Calculated properties

* Si$_3$N$_4$ (amorphous), one N2 molecule, most stable site in a single supercell, center 2.43 Å from the nearest unperturbed host atom, shortest guest–host distance d(N–Si) = 2.16 Å, static: r²SCAN+rVV10 (remark: a learned potential made the glass; for the intact gas, which may also react with the glass) highest harmonic vibrational wavenumber of the guest in the rigid glass 2410 cm^-1, ω$_{harm}$ of the guest (2nd highest mode, fixed host) 370 cm^-1, 3rd highest harmonic frequency of the guest (host atoms fixed) 290 cm^-1, 4th highest harmonic vibrational wavenumber of the guest in the rigid glass 270 cm^-1, 5th highest harmonic vibrational wavenumber of the guest in the rigid glass 240 cm^-1, 6th highest harmonic vibrational wavenumber of the guest in the rigid glass 200 cm^-1
* SiO$_2$ (amorphous, Si:OH = 6:1, model formula Si$_{36}$O$_{75}$H$_6$), one N2 molecule, transition state with closest guest–host pair N···O at 2.62 Å, in one cell's bottleneck, bounded by a ring of 10 Si plus 10 O and centred 2.31 Å from the nearest atom of the glass without the guest: r²SCAN+rVV10 (remark: the glass is a bond-switching model; the top is approximate, as no saddle converged) highest harmonic vibrational wavenumber of the guest in the rigid glass 2490 cm^-1, ω$_{harm}$ of the guest (2nd highest mode, fixed host) 260 cm^-1, 3rd highest harmonic frequency of the guest (host atoms fixed) 240 cm^-1, 4th highest harmonic vibrational wavenumber of the guest in the rigid glass 120 cm^-1, 5th highest harmonic vibrational wavenumber of the guest in the rigid glass 90 cm^-1
* amorphous SiO2 of low density, one CH4 molecule, at one cell's bottleneck, in a ring of 10 Si and 10 O atoms, centred 2.07 Å from the nearest atom of the undisturbed glass, closest contact H to O 2.31 Å, at the transition state: r²SCAN+rVV10 (remark: the glass is a bond-switching model) 7th highest harmonic vibrational wavenumber of the guest in the rigid glass 1340 cm^-1, 8th highest harmonic vibrational wavenumber of the guest in the rigid glass 1340 cm^-1, 9th highest harmonic vibrational wavenumber of the guest in the rigid glass 1330 cm^-1, 10th highest harmonic vibrational wavenumber of the guest in the rigid glass 470 cm^-1, 11th highest harmonic vibrational wavenumber of the guest in the rigid glass 340 cm^-1, 12th highest harmonic vibrational wavenumber of the guest in the rigid glass 340 cm^-1
* hydrogenated amorphous carbon (a-C:H, 36 at.% H, C$_{96}$H$_{54}$ cell), one H2O molecule, at one cell's bottleneck, in a ring of 21 C atoms, centred 1.31 Å from the nearest atom of the undisturbed glass, closest contact H to C 1.73 Å, at the transition state: r²SCAN+rVV10 (remark: the glass is a bond-switching model; for the intact gas, which may also react with the glass) 7th highest harmonic vibrational wavenumber of the guest in the rigid glass 240 cm^-1, 8th highest harmonic vibrational wavenumber of the guest in the rigid glass 170 cm^-1